First-principles data

Calculations on Bi on the Sb site in trigonal HgSb2 in P-3m1 (5.56% Bi doping) with DFT (r2SCAN) yield a mean density of states in a window of roughly ±0.4 eV centred on EF of 0.312 states/eV per atom.
Calculations on a neutral vacant Sc site in cubic ScTaFe4 in F-43m (24 atoms/cell) with SOGGA yield a mean density of states in a window of roughly ±0.4 eV centred on EF of 0.879 states/eV per atom, a spin polarisation of the electronic states near the Fermi level of 1.49 %, a total spin moment ms of the cell of 24.39 μ_B and a max. atomic spin moment ms of 1.987 μ_B.